First-principles data

formula  symmetry  case  functional  result
yttrium orthotantalate (YTaO4)  P21/c, #14  (010) surface, 7.4 Å thin film  GGA-PBEsol  ⟨dNN⟩ 1.964 Å; film thickness (nucleus to nucleus) 7.052 Å; separation of the closest pair of atoms 1.857 Å
Sc2AlGaO6  R3  -  GGA-PBEsol  G_Hill 87.45 GPa; aggregate Young's modulus Y (VRH) 227.3 GPa; ω_max(Γ) of the simulation cell 664.9 1/cm; mixing enthalpy with respect to R3c ScAlO3 and R3c ScGaO3 4.618 meV atom⁻¹; ν (Hill average) 0.300; polycrystalline longitudinal elastic wave velocity vl 8.151 km/s